First-principles data

| Crystal | System | Method | Remark | Segregation energy from substitutional solution in the NiSi2 bulk (negative when the solute is bound) [eV] |
|---|---|---|---|---|
| P_Si at the Σ11 (113)[1-10] symmetric tilt grain boundary in CaF2-type NiSi2 | substituting for Si 1.3 Å from the boundary plane, one solute atom per 0.72 nm² | r²SCAN | not checked against measurements | -0.19 |